Calculated properties

Formula; Symmetry; Case; Theory; Remark; Result
gas-phase reaction SiBr2 → SiBr + Br; -; -; ωB97M-V//PBE0-D3(BJ); -; reaction enthalpy at 298 K 359.3 kJ/mol
Al adatom on CuAl(001) (C2/m, Al/Cu termination); -; lowest-energy termination of the ideal cut, indices refer to the β = 125° cell; RPBE; the same calculation in r2SCAN missed its lab check on pure metals' adatoms; "migration barrier (along [0-10]) 0.42 eV; activation energy of diffusion, formation plus migration (along [0-10], stoichiometric crystal at 300 °C) 0.71 eV; migration barrier (across [0-10]) 0.89 eV; activation energy of diffusion, formation plus migration (across [0-10], stoichiometric crystal at 300 °C) 1.18 eV"
chlorine incorporated in place of oxygen in an amorphous oxide of In, Ga and Zn in the atomic ratio 2:2:1; -; EF at the CBM, chemical potentials referenced to ½Cl2 and ½O2; HISS; "a learned potential made the glass; not checked against measurements"; standard deviation over sites of the formation energy (charge +1) 0.83 eV
low-density amorphous InGaZnO4 (5.53 g/cm³); -; O atom (bonded to 1 Ga and 2 Zn at 1.82 to 1.98 Å), quenched sample no. 7, free of defects; r²SCAN with semicore states; "such values missed their lab check; a learned potential made the glass"; quadrupole coupling C_Q of ¹⁷O 5.62 MHz
H-covered Si(100)-(2×1) at 1 ML (one H per dimer atom); -; reaction Si-H* + SiH3(NiPr2) → Si-SiH3* + HNiPr2 (ligand exchange on a hydrogen-ended surface), 1.18 nm² surface cell; ωB97M-V//r²SCAN+rVV10; not checked against measurements; "activation barrier (from the adsorbed state) 1.13 eV; transition-state energy (relative to the separated reactants) 0.58 eV; reverse barrier (from the adsorbed products) 0.90 eV; overall barrier (largest rise from any state to a later one, desorption included) 1.13 eV"
monoclinic HfO2; P2_1/c, No. 14; Ti_Hf–N_i, most stable configuration of each charge state; DFT-HSE06; not checked against measurements; "change in formation energy at a hydrostatic volume change of -1.5% (charge +1, Fermi level at the valence band top) -63 meV; change in formation energy at a hydrostatic volume change of +1.5% (charge +1, Fermi level at the valence band top) 52 meV; change in formation energy at -2% biaxial strain in the (001) plane (charge +1, Fermi level at the valence band top) -47 meV; change in formation energy at +2% biaxial strain in the (001) plane (charge +1, Fermi level at the valence band top) 22 meV; change in formation energy at -1% strain under uniaxial stress along [100] (charge +1, Fermi level at the valence band top) -50 meV; change in formation energy at +1% strain under uniaxial stress along [100] (charge +1, Fermi level at the valence band top) 48 meV"
gaseous In(SiH3)3; -; name: tris(silyl)indium; r²SCAN-D4//ωB97X-D3(BJ); not checked against measurements; "vertical ionization energy 8.54 eV; adiabatic ionization energy 7.83 eV; vertical electron affinity 1.28 eV; adiabatic electron affinity 1.58 eV; anion vertical detachment energy 2.11 eV"
cluster of 6 Cu atoms on α-cristobalite SiO2(101) with 4.9 surface Cl per nm²; -; lowest-energy structure found, unreacted with the surface; DFT-PBEsol; "the same calculation in r2SCAN+rVV10 missed its lab check; rests on an intact structure that is metastable against reacting with the surface"; energy to split into adsorbed clusters of 4 and 2 atoms 2.25 eV
wurtzite AlN with hafnium substituted on 18.8% of cation sites and a compensating cation-vacancy concentration of 6.25% of cation sites; -; σ = 0, monodomain, single SQS configuration, Al36Hf9N48; DFT-HSE06; the same calculation in r2SCAN+rVV10 missed its lab check; "piezoelectric constant d33 18.3 pm/V; piezoelectric constant d31 -5.5 pm/V; piezoelectric constant d15 -3.1 pm/V; piezoelectric constant d33,f of a clamped film (along c) 12.95 pm/V"
TiCl4 adsorbed on Si/Ti-terminated C54-TiSi2(131) (axes a < b < c); -; -; detailed balance with unit sticking on rev-vdW-DF2; this method missed its lab check on binding energies; "log10 of the desorption rate constant in s⁻¹ (200 °C) -16.9; log10 of the desorption rate constant in s⁻¹ (300 °C) -11.0; log10 of the desorption rate constant in s⁻¹ (400 °C) -6.9"
substrate-free Hf0.5Zr0.5O2 film with a thickness of 5 cation layers, cut parallel to the (111) plane of the polar Pca21 crystal; -; polarization along c, alternating Hf and Zr planes, 2 F⁻ adsorbed on the positive surface and as many O replaced by F on the negative surface per 45 Å² cell; one-shot HSE06 on r²SCAN+rVV10 orbitals and geometries; "not checked against measurements; it may have no barrier to the lower form; only metastable"; change in ionisation energy from the bare film (from the bulk band edge, mean of both faces) -0.66 eV
gaseous CFI2; -; name: fluorodiiodomethyl radical; r²SCAN-D4//ωB97X-D3(BJ); not checked against measurements; "vertical ionization energy 8.16 eV; vertical electron affinity 0.98 eV; adiabatic electron affinity 2.47 eV; anion vertical detachment energy 3.18 eV"
isolated neutral Be–V atom pair; -; lowest unrestricted SCF solution located; scalar-relativistic MP2; unlike r2SCAN's; "net number of unpaired spins (0.2 Å apart) 3; net number of unpaired spins (1.3 Å apart) 1; net number of unpaired spins (1.4 Å apart) 5; net number of unpaired spins (1.5 Å apart) 1"
the reaction CH3CH2CH2CH3* → CH3CH2CH2CH2* + H* on Ir(211); -; -; optB88-vdW//rev-vdW-DF2; the same calculation in rev-vdW-DF2 missed its lab check; "activation barrier from the adsorbed reactant 0.42 eV; energy of the transition state relative to the gas-phase reactant -0.34 eV"
Ga-doped antipolar orthorhombic Pbca Hf0.5Zr0.5O2 with 6.25% Ga on the cation sites and 1.56% charge-compensating O vacancies on the O sites; -; lattice-matched to the polar phase's (111) plane under -1% biaxial strain, own minimum-energy orientation, cation disorder from a single Hf15Zr15Ga2O63 SQS; r²SCAN+rVV10; not checked against measurements; energy relative to the polar Pca21 film -5.7 meV per formula unit
gallium incorporated substitutionally at one lattice site 2.0 Å into ferromagnetic nickel from its (111) surface; -; -; RPBE on rescaled rev-vdW-DF2 geometries; the same calculation in rev-vdW-DF2 missed its lab check on pure metals; "substitution energy (Ga taken from gaseous GaH3 minus 3/2 H2, Ni returned to ferromagnetic solid Ni) -2.09 eV; segregation energy (from the like site 4.0 Å deep, negative if this site is favored) -0.05 eV"
tetragonal (P42/nmc) HfO2 with Si on 6.25% of the cation sites and Ce on 6.25% of the cation sites; -; stress-free, one quasi-random Hf28Si2Ce2O64 cell; DFT-HSE06; "not checked against measurements; the tetragonal cell is distorted, and is tetragonal only on average"; "shortest edge of the pseudocubic cell 5.059 Å; middle edge of the pseudocubic cell 5.067 Å; longest edge of the pseudocubic cell 5.279 Å"
the reaction Al(CH3)Br2* → AlBr2* + CH3* on Al-terminated Al3Ta(110); -; -; harmonic transition-state theory on RPBE//rev-vdW-DF2; no saddle, and the path may rise further; "log10 of the forward rate constant in s⁻¹ (200 °C) 7.6; log10 of the forward rate constant in s⁻¹ (300 °C) 8.4; log10 of the forward rate constant in s⁻¹ (400 °C) 9.0; log10 of the backward rate constant in s⁻¹ (300 °C, per site at unit coverages) 11.7; log10 of the reaction probability per collision from the gas (300 °C) 0.0"
the aqueous cleavage of the Si-Ge bond of SiH2(OH)-Ge(GeH3)3 (a cluster model of SiGe) by HF; -; 3 further explicit waters, etchant at 1 mol/L, associative path; r²SCAN-D4/SMD//B3LYP-D4; "this method missed its lab check; the change with temperature is unreliable; ωB97M-V's barriers for Ge and SiGe are far above those from measured etch rates"; log10 of the Eyring rate per bond in s⁻¹ (80 °C, 1 mol/L of etchant) 3.9
aqueous [Ga(H2NSO3)(H2O)5]²⁺; -; "octahedral, singlet, ligand bound by 1 sulfuryl O; ligand, in any protonation state: sulfamate"; B3LYP-D4/C-PCM with 12 explicit outer waters; -; "mean bond length from Ga to the ligand's sulfuryl O 2.015 Å; mean bond length from Ga to water 1.995 Å; number of hydrogen bonds donated to the outer waters 9; number of hydrogen bonds accepted from the outer waters 3"
dissociative electron capture by gaseous PbO2 to give PbO + O⁻; -; -; B2GP-PLYP-D3(BJ)//ωB97X-D3(BJ); not checked against measurements; thermochemical threshold energy at 0 K 0.17 eV
amorphous In-Ga-Zn-O (In:Ga:Zn = 5:1:3); -; "O atom (neighbours In at 2.11 Å (which has 5 O), In at 2.14 Å (5 O), In at 2.14 Å (5 O); 2.38 Å from the defect) at an O vacancy (charge +1; the missing O was bonded to 3 In and 1 Zn; nearest metals Zn at 1.8 Å, In at 2.1 Å, In at 2.2 Å, In at 2.8 Å and Zn at 3.0 Å)"; DFT-r2SCAN; "not checked against measurements; a learned potential made the glass; it may ionize in a larger cell; this form is never the stable one in HSE06"; "isotropic ¹⁷O hyperfine coupling -64.4 MHz; principal ¹⁷O hyperfine value (smallest in size) -58.1 MHz; principal ¹⁷O hyperfine value (middle in size) -58.7 MHz; principal ¹⁷O hyperfine value (largest in size) -76.5 MHz"
sphalerite ZnSe; -; P_Zn defect; r²SCAN with HSE06 band edges; such peaks were too low in GaN; emission peak if radiative (hole capture at charge 0) 0.68 eV
gaseous Zr(SiMe3)Cl2; -; name: dichloro(trimethylsilyl)zirconium; ωB97M-V//ωB97X-D3(BJ); not checked against measurements; adiabatic ionization energy (the cation is rearranged) 6.16 eV
interstitial C near the interface of SiO2 on 4H-SiC(1-100); -; 0.9 Å into the 4H-SiC from interface 1, bonded to 3 C at charge +2, bonded to 3 C + 1 Si at charge -4; TASK; "one site in one model; includes a wider rearrangement of the stack; the defect moves or rebonds away from this site; not converged with the cell's size; an unsure charge correction; the same calculation in HSE06 missed its lab check"; "effective correlation energy U (charge -1) -1.93 eV; effective correlation energy U (charge -2) 1.72 eV; effective correlation energy U (charge -3) 0.37 eV"
calcium-doped tetragonal ZrO2 (space group P42/nmc) with Ca on 9.38% of its cation sites and compensating vacancies on 4.69% of its O sites; -; relaxed lattice parameters and positions (zero stress), one Zr29Ca3O61 SQS, no configurational averaging; DFT-PBEsol; not checked against measurements; calculated band gap (counting any defect levels) 3.93 eV
HfO2/nitrided SiO2 on Si(001); -; "N atom (bonded to 1 Si at 1.70 Å and 2 Hf at 2.04 to 2.05 Å; 0.2 Å into the amorphous SiO2 from the SiO2/HfO2 interface nearest the channel's lower face) in a stack"; PBEsol ΔSCF on HSE06 geometries; "atoms' shifts narrowly missed their lab check; one small model of the interface"; core-level N 1s binding energy (from the valence band maximum of Si, calibrated to one measured line) 396.48 eV
reaction SiCl2(SH)(g) + e⁻ → SiCl2⁻(g) + SH(g); -; -; B2GP-PLYP-D3(BJ)//ωB97X-D3(BJ); not checked against measurements; thermochemical threshold energy at 0 K 0.86 eV
isolated neutral Zn–Br atom pair; -; state: lowest found, energy reference: free atoms; scalar-relativistic PBE0; not checked against measurements; "interaction energy (0.6 Å apart) 935.0 eV; interaction energy (0.7 Å apart) 542.8 eV; interaction energy (0.8 Å apart) 305.1 eV; interaction energy (0.9 Å apart) 178.8 eV; interaction energy (1 Å apart) 109.2 eV; interaction energy (1.1 Å apart) 68.62 eV"
Ru(0001) surface with a 1/4 ML p(2×2) oxygen adlayer in hcp hollow sites; -; "S atom (in SH; bonded to H, and to 3 Ru of the surface) of the adsorbed product of the step H2S → SH* + H* (H2S dissociates at a bond to H), at a coverage of 0.99/nm²"; r²SCAN on r²SCAN+rVV10 geometries; the product may have lower forms; "Bader charge of S (ground state) -0.27 e; Bader charge of S (with the core hole, counting its charge) -0.31 e; adsorbate's gain of Bader electrons with the core hole (which overstates the charge transfer) 0.82"
isolated neutral C–Mg atom pair; -; lowest-energy state found, zero impact parameter, as a function of c.m. collision energy; scalar-relativistic r²SCAN; not checked against measurements; "distance of closest approach (at 1000 eV) 0.2703 Å; distance of closest approach (at 3000 eV) 0.1469 Å"
substrate-free ZrO2 film with a thickness of 6 cation layers, cut parallel to the (001) plane of the polar Pca21 crystal; -; polar c direction, ε∥ = -1.5% (biaxial), both faces bare, their signs taken from the polarization as cut; r²SCAN+rVV10; "not checked against measurements; the film left that phase as it relaxed, and what it became depends on the search"; "mean bond length of O bound to 2 cations (at the polarization's positive face) 2.03 Å; mean Bader charge of O bound to 2 cations (at the polarization's positive face) -1.27 e; mean bond length of O bound to 4 cations (at the polarization's positive face) 2.26 Å; mean Bader charge of O bound to 4 cations (at the polarization's positive face) -1.34 e"